r²SCAN+rVV10 gives ThTcCl (R-3m, no. 166) a nearest-neighbour spacing d(Tc–Tc) of 2.47 angstrom, a nearest-neighbour bond length d(Th–Tc) of 2.95 angstrom and a nearest-neighbour bond length d(Th–Cl) of 2.99 angstrom.

r²SCAN gives V8Cr (I4/mmm, no. 139) a nearest-neighbour bond length d(V–Cr) of 2.53 angstrom and a nearest-neighbour spacing d(V–V) of 2.57 angstrom.

r²SCAN gives Mo2IrPt (Pmmm, no. 47) a nearest-neighbour spacing d(Mo–Mo) of 2.62 angstrom, a nearest-neighbour spacing d(Ir–Ir) of 2.73 angstrom and a nearest-neighbour spacing d(Pt–Pt) of 2.73 angstrom.

r²SCAN+rVV10 predicts that CsRbGeOSe2 (P-1, no. 2) has a nearest-neighbour bond length d(Ge–O) of 1.84 angstrom, a nearest-neighbour bond length d(Ge–Se) of 2.29 angstrom, a nearest-neighbour bond length d(Rb–O) of 2.77 angstrom and a nearest-neighbour bond length d(Cs–O) of 3.04 angstrom.

r²SCAN gives Hf3B3C (Cmcm, no. 63) a nearest-neighbour spacing d(B–B) of 1.82 angstrom, a nearest-neighbour bond length d(Hf–C) of 2.21 angstrom and a nearest-neighbour bond length d(Hf–B) of 2.47 angstrom.

r²SCAN+rVV10 gives RbGaPaCl6 (P-31c, no. 163) a nearest-neighbour bond length d(Pa–Cl) of 2.65 angstrom, a nearest-neighbour bond length d(Ga–Cl) of 3.03 angstrom and a nearest-neighbour bond length d(Rb–Cl) of 3.26 angstrom.

r²SCAN gives ScHf2Cu4Ge4 (Immm, no. 71) a nearest-neighbour bond length d(Cu–Ge) of 2.38 angstrom, a nearest-neighbour bond length d(Sc–Ge) of 2.79 angstrom and a nearest-neighbour bond length d(Hf–Ge) of 2.88 angstrom.

r²SCAN predicts that LaCo2BP (I4mm, no. 107) has a nearest-neighbour bond length d(Co–B) of 1.99 angstrom, a nearest-neighbour bond length d(Co–P) of 2.19 angstrom and a nearest-neighbour bond length d(La–P) of 3.05 angstrom.

r²SCAN predicts that MgZrIr2 (Fm-3m, no. 225) has a nearest-neighbour bond length d(Mg–Ir) of 2.76 angstrom and a nearest-neighbour bond length d(Zr–Ir) of 2.76 angstrom.

r²SCAN predicts that La2PdScO6 (C2/m) has a nearest-neighbour bond length d(Pd–O) of 2.02 angstrom, a nearest-neighbour bond length d(Sc–O) of 2.07 angstrom and a nearest-neighbour bond length d(La–O) of 2.32 angstrom.

r²SCAN gives Ru2InGe (P4/mmm) a nearest-neighbour bond length d(Ru–Ge) of 2.59 angstrom and a nearest-neighbour bond length d(Ru–In) of 2.80 angstrom.

r²SCAN+rVV10 predicts that C10H8Dy2N4O14S (C2/c, no. 15) has a nearest-neighbour bond length d(O–H) of 0.98 angstrom, a nearest-neighbour bond length d(N–H) of 1.02 angstrom, a nearest-neighbour bond length d(C–H) of 1.08 angstrom, a nearest-neighbour bond length d(C–O) of 1.25 angstrom, a nearest-neighbour bond length d(C–N) of 1.32 angstrom and a nearest-neighbour bond length d(O–S) of 1.48 angstrom.

r²SCAN gives Sc4Mg3Fe (P4/mmm, no. 123) a nearest-neighbour bond length d(Sc–Fe) of 2.75 angstrom and a nearest-neighbour bond length d(Sc–Mg) of 3.18 angstrom.

r²SCAN gives Zr9O2N4 (P-3c1, no. 165) a nearest-neighbour bond length d(Zr–N) of 2.24 angstrom and a nearest-neighbour bond length d(Zr–O) of 2.30 angstrom.

r²SCAN+rVV10 predicts that Ge3Br5F (Cm, no. 8) has a nearest-neighbour bond length d(Ge–F) of 1.82 angstrom and a nearest-neighbour bond length d(Ge–Br) of 2.48 angstrom.

r²SCAN+rVV10 gives BaHfSeS2 (P4/mmm, no. 123) a nearest-neighbour bond length d(Hf–S) of 2.48 angstrom, a nearest-neighbour bond length d(Hf–Se) of 2.62 angstrom and a nearest-neighbour bond length d(Ba–Se) of 3.51 angstrom.

r²SCAN gives SrNi2Ga5 (Immm) a nearest-neighbour bond length d(Ni–Ga) of 2.27 angstrom and a nearest-neighbour bond length d(Sr–Ni) of 3.33 angstrom.

r²SCAN predicts that LaAu9Ga3 (C2/m, no. 12) has a nearest-neighbour bond length d(Au–Ga) of 2.55 angstrom, a nearest-neighbour spacing d(Ga–Ga) of 2.70 angstrom and a nearest-neighbour bond length d(La–Au) of 3.28 angstrom.

r²SCAN gives Y3Pt4Si4 (Immm, no. 71) a nearest-neighbour bond length d(Pt–Si) of 2.35 angstrom, a nearest-neighbour spacing d(Si–Si) of 2.36 angstrom, a nearest-neighbour bond length d(Y–Pt) of 3.10 angstrom and a nearest-neighbour bond length d(Y–Si) of 3.11 angstrom.

r²SCAN predicts that Ni7SiAs2P2 (I4/mmm) has a nearest-neighbour bond length d(Ni–P) of 2.18 angstrom, a nearest-neighbour bond length d(Ni–As) of 2.38 angstrom and a nearest-neighbour bond length d(Ni–Si) of 2.43 angstrom.

r²SCAN predicts that LiLaPaN3 (Cmcm, no. 63) has a nearest-neighbour bond length d(Li–N) of 1.93 angstrom, a nearest-neighbour bond length d(Pa–N) of 2.29 angstrom and a nearest-neighbour bond length d(La–N) of 2.52 angstrom.

r²SCAN+rVV10 predicts that TlPb2NpCl8 (Pmmm, no. 47) has a nearest-neighbour bond length d(Np–Cl) of 2.84 angstrom, a nearest-neighbour bond length d(Pb–Cl) of 2.85 angstrom and a nearest-neighbour bond length d(Tl–Cl) of 3.12 angstrom.

r²SCAN gives Sr2LaSi6 (P6/mmm, no. 191) a nearest-neighbour spacing d(Si–Si) of 2.37 angstrom, a nearest-neighbour bond length d(La–Si) of 3.29 angstrom and a nearest-neighbour bond length d(Sr–Si) of 3.30 angstrom.

r²SCAN predicts that La2WO6 (P212121) has a nearest-neighbour bond length d(W–O) of 1.84 angstrom and a nearest-neighbour bond length d(La–O) of 2.34 angstrom.

r²SCAN predicts that Cs3SrCu2(SCN)7 (I-42m, no. 121) has a nearest-neighbour bond length d(C–N) of 1.17 angstrom, a nearest-neighbour bond length d(C–S) of 1.64 angstrom, a nearest-neighbour bond length d(Cu–S) of 2.30 angstrom, a nearest-neighbour bond length d(Sr–N) of 2.71 angstrom, a nearest-neighbour bond length d(Cs–N) of 3.16 angstrom and a nearest-neighbour bond length d(Cs–C) of 3.61 angstrom.

r²SCAN predicts that CrFe2CoP2 (Pmc2_1, no. 26) has a nearest-neighbour bond length d(Co–P) of 2.16 angstrom, a nearest-neighbour bond length d(Fe–P) of 2.21 angstrom and a nearest-neighbour bond length d(Cr–P) of 2.46 angstrom.

r²SCAN+rVV10 predicts that SbAsP2 (R3m, no. 160) has a nearest-neighbour bond length d(As–P) of 2.44 angstrom and a nearest-neighbour bond length d(Sb–P) of 2.56 angstrom.

r²SCAN gives SrPdCuSb2 (P4/nmm, no. 129) a nearest-neighbour bond length d(Cu–Sb) of 2.67 angstrom, a nearest-neighbour bond length d(Pd–Sb) of 2.67 angstrom and a nearest-neighbour bond length d(Sr–Sb) of 3.47 angstrom.

r²SCAN predicts that Y3CoZn (C2/m) has a nearest-neighbour spacing d(Co–Co) of 2.27 angstrom, a nearest-neighbour spacing d(Zn–Zn) of 2.54 angstrom and a nearest-neighbour bond length d(Y–Co) of 2.76 angstrom.

r²SCAN+rVV10 predicts that C18H10Cd2N4O12 (C2/m, no. 12) has a nearest-neighbour bond length d(O–H) of 0.98 angstrom, a nearest-neighbour bond length d(C–H) of 1.08 angstrom, a nearest-neighbour bond length d(C–O) of 1.24 angstrom, a nearest-neighbour bond length d(C–N) of 1.33 angstrom and a nearest-neighbour bond length d(Cd–O) of 2.39 angstrom.

r²SCAN predicts that La2MnPd3Sb4 (P-4m2, no. 115) has a nearest-neighbour bond length d(Pd–Sb) of 2.62 angstrom, a nearest-neighbour bond length d(Mn–Sb) of 2.73 angstrom and a nearest-neighbour bond length d(La–Sb) of 3.46 angstrom.

r²SCAN predicts that SrPtAgGa2 (P4/nmm, no. 129) has a nearest-neighbour bond length d(Pt–Ga) of 2.49 angstrom, a nearest-neighbour bond length d(Ag–Ga) of 2.66 angstrom and a nearest-neighbour bond length d(Sr–Ga) of 3.37 angstrom.